At the rev-vdW-DF2 level, Ru(CH3)Cl(CO)3 adsorbed on the Ru (0001) facet shows a Ru–Cl bond distance in the adsorbate of 2.54 angstrom.
According to rev-vdW-DF2, RuCl(CO)2 adsorbed on Ru/Si-terminated CsCl-type RuSi(110) has a Ru–Cl bond distance in the adsorbate of 2.37 angstrom.